one-shot HSE06 on r2SCAN+rVV10 orbitals and geometries gives a free-standing (010) film of 4 cation layers cut from polar orthorhombic (Pca21) HfO2 (polar axis c, with 2 × (O replaced by 2 F) on each face per 26 Å² cell) (remark: this method missed its lab check; it may have no barrier to the lower form; only metastable; the k-mesh can miss a band edge) a bulk-based ionization potential (IP) of the surface with higher E_vac of 10.85 eV and an IP (bulk VBM, lower-vacuum-level side) of 8.54 eV.

one-shot HSE06 on r2SCAN+rVV10 orbitals and geometries predicts that a free-standing (101) slab of polar orthorhombic (Pca21) ZrO2 with 8 cation layers (polar axis along c, under -3% biaxial strain, 1 OH⁻ adsorbed on the positive surface and 1 H⁺ on the negative surface per 35 Å² cell) (remark: not checked against measurements; sensitive to the arrangement of H; the k-mesh can miss a band edge) has an ionization energy at the positive polar face of 6.80 eV, an ionization potential of the negatively polarized surface of 6.87 eV, an electron affinity of the positive polar surface of 1.75 eV, an electron affinity χ of the negatively poled surface of 1.83 eV and a calculated bandgap (counting any surface states) of 5.04 eV.